Computed values

With RPBE//rev-vdW-DF2, we obtain for Ir(CH$_{2}$CHCH$_{2}$)(CO)$_{3}$* dissociation to Ir(CH$_{2}$CCH$_{2}$)(CO)$_{3}$* + H* on NH/Ir(211) with 7.7 NH species/nm² (1.82 nm² surface supercell) (remark: the barrier may be far too high, as the path may not begin at the reactant's lowest pose) a TS energy vs. gas-phase reactant of 0.23 eV and an E$_{TS}$(covered) − E$_{TS}$(clean), both relative to the gas phase of 1.91 eV.